DFT results

Compound, Symmetry, Case, Method, Hole mass (harmonic mean over directions) [m_e]
GeSe, R-3m, "sheet, 1 layer", LDA, 0.240
Be2HgZnTe4, P3m1, -, r2SCAN, 0.303